Simulation summary

formula, case, functional, remark, result
rhombohedral BaTiO3, Co-for-Ba substitution (Co_Ba), r2SCAN with HSE06 band edges, less sure for a partly filled d or f shell; the host's gap is unsure; this method missed its lab check, acceptor level (0/-) above E_v 3.40 eV; acceptor level (0/-) below E_c 0.56 eV
low quartz (SiO2), "Al–As defect pair (Al_Si–As_Si), most stable geometry for each charge state", DD-r2SCAN, its two charges lie on unlike sites or axes; not checked against measurements, donor level (+/0) above E_v 2.13 eV; pressure coefficient of the (+1/0) transition level relative to the valence band maximum 13 meV/GPa; pressure coefficient of E_C − ε(+1/0) 116 meV/GPa
anatase TiO2 with 1 La for Ti and 1 interstitial Li in 16 formula units, "lowest arrangement found, stress-free, space group P1, the ideal anatase cell's axes a ≤ b, single domain at 0 K and fixed strain", LDA, "the same calculation in r2SCAN+rVV10 missed its lab check; the cell is polar, so this may be a frozen ferroelectric's response", "dielectric constant along b between fields of ±1 MV/cm 48.1; polarisation response to a 1 MV/cm field along b, in the less polarisable sense 4.11 μC cm⁻²; energy storage density at 1 MV/cm along b, in the stiffer direction 2.04 J/cm³; induced polarisation along the b axis at 1 MV/cm (softer polarity) 4.22 μC cm⁻²; ESD at 1 MV/cm along b (softer bias polarity) 2.13 J/cm³"
2H-AlN, "Ru-for-Al substitution (Ru_Al), charge 0, spin 1/2, about C1 symmetry, nucleus: Al with 4 N at 1.84 to 1.89 Å, 3.21 Å from the atom with the most spin", HSE06, the isotropic part lacks core polarization, ²⁷Al Fermi contact coupling A_iso 17.0 MHz; axial part b of the aluminum-27 hyperfine interaction (A∥ = A_iso + 2b) 1.49 MHz
cubic CeO2, Ni-for-Ce substitution (Ni_Ce), G0W0@r2SCAN + r2SCAN relaxation energies, less sure for a partly filled d or f shell; r2SCAN misplaces the host's 4f levels; the host's gap may be too narrow; a doubtful quasiparticle; not converged with the cell's size; not checked against measurements, double acceptor level (-/2-) above E_v 2.16 eV
"loss of one H atom from adsorbed CH2CCH2 to the Hf/N-terminated HfN(100) surface, leaving CH2CCH* and H*", -, r2SCAN+rVV10//rev-vdW-DF2, the same calculation in rev-vdW-DF2 missed its lab check, "forward barrier E_a,fwd, referenced to the adsorbed reactant 1.23 eV; E_TS − E(gas-phase reactant) -1.27 eV"
reaction Al(N(CH3)2)2(CH3O)* → Al(N(CH3)2)(CH3O)* + N(CH3)2* on Al-terminated D023-ZrAl3(110), -, rev-vdW-DF2, -, Al-N bond length in the transition state (breaking bond) 3.13 Å; TS imaginary mode frequency with a frozen slab (absolute value) 123 1/cm; transition-state net Bader charge of the adsorbate -1.56 e; zero-point energy correction to the forward activation energy -0.08 eV
chlorinated m-HfO2(-111) with 9.2 Cl/nm², "reaction Hf* + 4 Cl* + 2 CNCH3(g) → Hf vacancy + HfCl4(CNCH3)2(g) at a top Hf atom (originally bonded to 4 O and 3 Cl), 1.31 nm² surface cell", HSE06-D3(BJ)//r2SCAN+rVV10, not checked against measurements; includes the strain of a crowded layer; may include a rearrangement of the surface, overall reaction energy per removed atom 0.29 eV